First-principles data

formula, symmetry, functional, volume [Å³ per atom]
BiYSe3, "Pnma, #62", DFT (LDA), 24.8